DFT results

[DFT (PBEsol)] As4Ca4HgZn3 (#1) (remark: doubtful): mean clamped-ion dielectric constant = 13.34, n_avg (long-wavelength limit, mean over directions) = 3.653